Calculated properties

InAuH₂O₄ [Pm] by DFT (PBE) -> average distance from the In site to its 7 nearest neighbors 2.278 angstrom